At the HSE06 ΔSCF on r2SCAN geometries level, the nearest metal to an H on metal at an O vacancy holding one H (charge -1; with two electrons trapped on metals) in gallium zinc oxide (amorphous, 5 Ga per 1 Zn) (remark: not checked against measurements; a learned potential made the glass; without the cell's charged background, about 0.2 eV higher per unit of positive charge; some sites include a lasting rearrangement of the glass) shows an average Ga 2p binding energy shift for 21 sites occupied by Ga, with respect to the Ga average in the defect-free film of -0.33 eV, a ΔEB(Ga 2p) relative to the Ga average in the defect-free film (minimum of 21 Ga sites) of -0.82 eV, a Ga 2p core-level binding energy shift relative to the Ga average in the defect-free film (maximum over 21 sites where the atom is Ga) of 0.44 eV, an average Ga 2p binding energy of the 12 sites bonded to 3 O and 1 H minus the average for Ga in the defect-free film of -0.33 eV and an average Ga 2p binding energy of the 9 sites bonded to 4 O and 1 H minus the average for Ga in the defect-free film of -0.34 eV.
At the r2SCAN ΔSCF level, a Ga atom (with a share of the trapped electrons; neighbours O at 1.88, 1.90 and 1.94 Å; nearest metal In at 2.86 Å; 1.31 Å from the defect) at an O vacancy (charge 0; the missing O was bonded to 2 In and 2 Ga; nearest metals Ga at 1.3 Å, In at 1.9 Å, In at 2.2 Å, Ga at 2.6 Å and Ga at 3.6 Å) in indium gallium oxide (amorphous, 1 In per 1 Ga) (remark: not checked against measurements; a learned potential made the glass) shows a Ga 2p XPS binding energy shift vs. the mean over Ga atoms in the defect-free film of -0.89 eV.
At the r2SCAN ΔSCF level, the metal atom (of those within 4 Å) whose 1s level changes most at interstitial H (charge +1) in amorphous 2:3:1 indium-gallium-zinc oxide (remark: not checked against measurements; a learned potential made the glass; without the cell's charged background, about 0.2 eV higher per unit of positive charge; some sites include a lasting rearrangement of the glass) shows an average Ga 2p binding energy shift for 20 sites occupied by Ga, with respect to the Ga average in the defect-free film of 0.24 eV, a ΔEB(Ga 2p) relative to the Ga average in the defect-free film (minimum of 20 Ga sites) of -0.20 eV, a Ga 2p core-level binding energy shift relative to the Ga average in the defect-free film (maximum over 20 sites where the atom is Ga) of 0.66 eV, a Ga 2p XPS binding-energy shift from the element's average in the defect-free film (mean over the 16 sites 4-fold coordinated by O) of 0.28 eV and a Ga 2p XPS binding-energy shift from the element's average in the defect-free film (mean over the 3 sites 5-fold coordinated by O) of -0.04 eV.